| compound | space group | case | functional | workfunction [eV] |
|---|---|---|---|---|
| RuRe2O6 | Pbcn | (011) surface | r²SCAN | 5.05 |
| CeSm₂Ru₂ intermetallic | C2/c | (221) slab | r²SCAN | 2.87 |
| TaMnAl | Imma | (121) surface | r²SCAN | 4.31 |
| Co₃NiPt₅ intermetallic | Cmcm | (151) slab | r²SCAN | 4.88 |
| zirconium ruthenium oxide (Zr₃RuO) | Cmcm | (130) slab | r²SCAN | 3.91 |
| calcium cobalt nitride (CaCoN) | P4₂/mmc | (001) slab | PBEsol | 1.63 |
| Nb4Mn6BeZn | P-3m1 | (10-12) surface | r²SCAN | 3.98 |
| NiIr₇ intermetallic | Fm3̄m | (110) slab | r²SCAN | 5.03 |